Computed values

r²SCAN+rVV10 predicts that C₈H₄MnO₄ (No. 13) has a magnetic moment of 0.00 μB per atom. r²SCAN+U predicts that NiMgAg₂F₆ (No. 225) has an average atomic basin volume of silver from Bader analysis of 18.4 Å^3, an average atomic basin volume of magnesium from Bader analysis of 4.2 Å^3, an average atomic basin volume of nickel from Bader analysis of 8.1 Å^3 and an average atomic basin volume of fluorine from Bader analysis of 12.1 Å^3. DFT (r2SCAN) predicts that CaYPt (C2/m) has a bare Drude plasma energy of 3.00 eV, a smallest principal Drude plasma energy ħω_p of 2.56 eV, an energy of the lowest plasmon mode of 11.24 eV, a plasmonic quality factor −ε_1/ε_2 at 633 nm of 0.34, a solar absorptance α_s (opaque) of 44 % and a visible light transmittance of a 10 nm film of 40 %. DFT (r2SCAN) gives ErPdGa2 (Cmcm) an interband contribution to ε_2 at 3 eV of 11 and an interband contribution to ε_2 at 5 eV of 10. r²SCAN+rVV10 predicts that Bi₈PdSr₄ (No. 25) has a distance between the nearest palladium and bismuth atoms of 2.72 Å, a nearest-neighbour spacing d(Bi–Bi) of 3.15 Å and a distance between the nearest strontium and bismuth atoms of 3.42 Å. r²SCAN+U predicts that TiCrBiO₆ (No. 102) has an energy separation to the next valence band of the same spin of 0.40 eV. r²SCAN with spin–orbit coupling predicts that UCa₄K₂Si₄O₁₆ (No. 2) has a SOC-corrected r2SCAN band gap of 2.22 eV. DFT (r2SCAN) gives TaVCo2 (P4/mmm) a main component V_zz of the EFG tensor at Ta of 1.96 ×10²¹ V/m², a η_Q(Ta) of 0.00, a Ta NQCC (absolute value) of 150 MHz, a highest Ta NQR frequency of 32.1 MHz, a main component V_zz of the EFG tensor at V of -0.86 ×10²¹ V/m² and a η_Q(V) of 0.00. DFT (r2SCAN) gives IrZn4 (Im-3m) a reflectance dip wavelength of 700 nm and a reflectivity at the bottom of the spectral dip of 32 %. DFT (r2SCAN) gives Pd₈TiSb₂ (No. 71) a per-atom electron population of the occupied Ti(3d) states of 2.6, a normalized first moment of the occupied Ti 3d projected density of states about E_F of -2.70 eV, a per-atom electron population of the occupied Pd(4d) states of 9.3, a normalized first moment of the occupied Pd 4d projected density of states about E_F of -3.37 eV, a per-atom electron population of the occupied Sb(5s) states of 1.6 and a normalized first moment of the occupied Sb 5s projected density of states about E_F of -10.44 eV. r²SCAN+rVV10 predicts that C₁₅H₁₆N₂O₃ (No. 2) has a ΔE_hull of 193 meV/atom, an E_coh of 4.95 eV per atom and a density ρ of 1.41 g/cc. r²SCAN+rVV10 gives InSnSe3 (P-31m) an average Bader charge of In of 1.19 e, an average Bader charge of Sn of 0.91 e and an average Bader charge of Se of -0.70 e. DFT (r2SCAN) predicts that NpBi₂TlO₈ (No. 12) has a calculated E_gap of 0.24 eV. DFT (r2SCAN) gives CuIn (Cmcm) a N(E_F) of 0.31 per eV per atom. DFT (r2SCAN) gives CrCu₄Se₄ (No. 121) a K_0 of 67 GPa. DFT (r2SCAN) predicts that Ba3CrN4 (Pbca) has an average Bader charge of Ba of 1.41 e, an average Bader charge of Cr of 1.75 e and an average Bader charge of N of -1.49 e. r²SCAN+rVV10 gives Rb₂PoCl₆ (No. 225) an average volume per atom of 29.9 Å³ per atom. hybrid DFT (HSE06) gives NiSe₂O₆ (No. 14) a calculated E_gap of 2.33 eV. DFT (r2SCAN) predicts that ordered Hf₀.₇₅Zr₀.₂₅P (No. 156) has a K_0 of 150 GPa. DFT (r2SCAN) predicts that Al₃Au₄Hf (No. 166) has a bare Drude plasma energy of 5.01 eV, a smallest principal Drude plasma energy ħω_p of 4.53 eV, an energy of the lowest plasmon mode of 14.69 eV, a plasmonic quality factor −ε_1/ε_2 at 633 nm of 0.16, a solar absorptance α_s (opaque) of 35 % and a visible light transmittance of a 10 nm film of 17 %. DFT (r2SCAN) predicts that Ga₃MnSc₃Ge₂ (No. 189) has an average atomic basin volume of scandium from Bader analysis of 11.7 Å^3, an average atomic basin volume of manganese from Bader analysis of 16.1 Å^3, an average atomic basin volume of gallium from Bader analysis of 18.5 Å^3 and an average atomic basin volume of germanium from Bader analysis of 24.6 Å^3. DFT (r2SCAN) gives SrPd(SeO3)2 (C2/c) an elastic modulus c44 of 44.9 GPa, an elastic modulus c55 of 19.9 GPa, an elastic modulus c66 of 9.6 GPa, an elastic modulus c15 of 3.3 GPa, an elastic modulus c25 of 9.3 GPa and an elastic modulus c35 of 12.8 GPa. DFT (r2SCAN) gives AlCo₃Ti₂ (No. 65) a μ_0M of 0.31 T and a degree of spin polarisation at the Fermi energy of 97 %. hybrid DFT (HSE06) gives Mg3BiSb (P3m1) a calculated E_gap of 0.43 eV. DFT (r2SCAN) gives Zn₂HfLa (No. 123) a bare Drude plasma energy of 3.69 eV, a smallest principal Drude plasma energy ħω_p of 2.70 eV, an energy of the lowest plasmon mode of 12.97 eV, a plasmonic quality factor −ε_1/ε_2 at 633 nm of 0.03, a solar absorptance α_s (opaque) of 42 % and a visible light transmittance of a 10 nm film of 23 %. DFT (r2SCAN) predicts that BiRh₂La₂ (No. 127) has a heat of formation of -0.83 eV per atom. DFT (r2SCAN) gives TaAg₃O₄ (No. 15) a calculated E_gap of 1.10 eV. DFT (r2SCAN) predicts that Mg2Ni3Ga4 (Fmmm) has a 3d-projected local density of states at the Fermi level per eV per nickel atom of 0.72, a 4s-projected local density of states at the Fermi level per eV per gallium atom of 0.070 and a 4p-projected local density of states at the Fermi level per eV per gallium atom of 0.42. r²SCAN+U gives Co₄CdO₈ (No. 12) a distance between the nearest cobalt and oxygen atoms of 1.86 Å and a distance between the nearest cadmium and oxygen atoms of 2.32 Å. r²SCAN+rVV10 gives In₄GeSb₂Te (No. 121) an average Bader charge of In of 0.57 e, an average Bader charge of Ge of -0.49 e, an average Bader charge of Sb of -0.55 e and an average Bader charge of Te of -0.67 e. DFT (r2SCAN) gives RhNi₂MgC (No. 123) a hyperbolic bandwidth of 0.00 eV and an average interband ε₂ between 800 and 2500 nm of 31. r²SCAN+rVV10 predicts that ordered Ba₃Sb₁.₅As₀.₅ (No. 14) has an average volume per atom of 45.7 Å³ per atom.